DFT results

Crystal	Symmetry	System	Theory	Result
Ag2CuIn	I4/mmm	using the Pd2CuIn cell parameters	r²SCAN	lowest zone-centre optic mode frequency (negative when imaginary) 126.1 1/cm
LiInP	P-3m1	-	PET-MAD-S 1.6 (machine-learned potential)	lowest zone-centre optic mode frequency (negative when imaginary) 59.65 1/cm
Pd3Co2CuIn6	R-3	-	HSE	lowest zone-centre optic mode frequency (negative when imaginary) 36.94 1/cm
As4Se3	R-3m	-	vdW-DF3-opt1	lowest zone-centre optic mode frequency (negative when imaginary) 38.47 1/cm
RbCsGaF5	Pmmm	-	PET-MAD-S 1.6 (machine-learned potential)	lowest zone-centre optic mode frequency (negative when imaginary) 60.93 1/cm
CaAl2S4	R-3m	+3% shear strain between [1-100] and [0001]	rVV10	lowest zone-centre optic mode frequency (negative when imaginary) 54.56 1/cm
Ni3In2Se2 shandite	-	under biaxial strain of -1.5% in the (11-20) plane	r²SCAN	lowest zone-centre optic mode frequency (negative when imaginary) 80.52 1/cm
Ca2LaTaO6	R-3	external pressure of 10 GPa	r²SCAN	lowest zone-centre optic mode frequency (negative when imaginary) 91.92 1/cm; average electronic part of the relative permittivity 4.121; mean long-wavelength refractive index 2.030; ne − no -0.031
ScPt2In	Cmcm	-	GGA-PBEsol	lowest zone-centre optic mode frequency (negative when imaginary) 65.19 1/cm; λ 0.362; average distance an electron travels between collisions at 300 K 7.325 nm
Li2ThBr6	P-31m	-	HSE06+D3(BJ)	lowest zone-centre optic mode frequency (negative when imaginary) 41.17 1/cm
Ag3As11	Cm	-2% biaxial strain in the (001) plane	HSE	lowest zone-centre optic mode frequency (negative when imaginary) 39.11 1/cm
CsLiZnSe2	I-4m2	-	PET-OMAD-S (machine-learned potential)	lowest zone-centre optic mode frequency (negative when imaginary) 59.03 1/cm; orientation-averaged phonon thermal conductivity at 300 K 1.899 W/m-K; basal-plane (⊥ c) lattice thermal conductivity at T = 300 K 2.279 W/m-K; c-axis phonon thermal conductivity κph at T = 300 K 1.138 W/m-K; mean phonon thermal conductivity κph at 300 K, excluding phonon-isotope scattering 1.936 W/m-K
NbPtCu4	F-43m	-	r²SCAN	lowest zone-centre optic mode frequency (negative when imaginary) 102.2 1/cm
β1-Cu3Al	Fm-3m	-	LDA	lowest zone-centre optic mode frequency (negative when imaginary) 166.2 1/cm
Th2N2Se	P-3m1	+2% [1-100] uniaxial strain, lateral dimensions fixed	GGA-PBEsol	lowest zone-centre optic mode frequency (negative when imaginary) 96.86 1/cm; average electronic part of the relative permittivity 8.271; mean long-wavelength refractive index 2.876
YScCSe	P63mc	-	PET-MAD-S 1.6 (machine-learned potential)	lowest zone-centre optic mode frequency (negative when imaginary) 83.75 1/cm